triclinic NiAlO(AsO4) (space group P-1) was studied in r2SCAN+U, where its crystallographic density Dx equals 4.86 g cm⁻³ and its energy relative to the most stable decomposition products equals 4 meV per atom.